| Crystal | Method | Remark | Longest silicon-iodine bond length in the adsorbate [angstrom] |
|---|---|---|---|
| SiI$_{3}$N(C(CH$_{3}$)(NCH$_{3}$))(CH$_{3}$) on the Ni/Si-terminated NiSi(010) surface (axis convention b < a < c) | rev-vdW-DF2 | a lower, chelated state may have been missed | 2.51 |